DFT results

Task: estimate the DFT-r2SCAN result for Pt12UTm3 (P4/mmm) (remark: 4f moments left out; the magnetic order is undecided).
Answer: largest atomic moment 1.57 μB, magnetisation 0.07 T, size of the spin polarisation at Fermi level 24 % and lead of parallel spins over the best other order 1 meV per magnetic atom

Task: estimate the r²SCAN+rVV10 result for CaInO2Cl (C2/m).
Answer: density-of-states mass of the electrons 0.42 mₑ, density-of-states mass of the holes 14.46 mₑ, electrons' least distance to the next band, among the states near their edge 2.80 eV, electron mass in the lightest direction 0.37 mₑ, electron mass in the heaviest direction 0.52 mₑ and distance from the electrons' edge to the other spin's 0.00 eV